Calculated properties

Na₄SnP₂ in R-3m, #166 by r2SCAN => DOS within ~0.2 eV of EF 0.391 states/eV per atom
ordered CdS₀.₅Te₀.₅ in R3m, #160 by Stillinger-Weber (force field) => lowest optical-branch frequency at the BZ center (negative for an imaginary mode) 72.11 cm-1